DFT results

According to ωB97X-D3(BJ), the product complex for the gas-phase ligand-exchange reaction TiHI3 + SiH4 → TiH2I2 + SiH3I (singlet) has a Ti-I bond length (bond that breaks during the reaction) of 2.79 Å, a Ti-I MBO (bond broken on reaction) of 0.52, a Si-H bond length (bond that breaks during the reaction) of 2.69 Å, a Si-H MBO (bond broken on reaction) of 0.03, a r(Ti–H) for the bond made in the reaction of 1.66 Å and a Mayer bond order of the Ti–H bond formed in the reaction of 0.83.
According to ωB97X-D3(BJ), the reactant adduct in the vapor-phase protolysis step Ti(OH)I3 + H2O → Ti(OH)2I2 + HI (singlet) has a Ti-I bond length (bond that breaks during the reaction) of 2.60 Å, a Ti-I MBO (bond broken on reaction) of 1.04, a H-O bond length (bond that breaks during the reaction) of 0.97 Å, a H-O MBO (bond broken on reaction) of 0.94, a r(Ti–O) for the bond made in the reaction of 2.25 Å and a Mayer bond order of the Ti–O bond formed in the reaction of 0.39.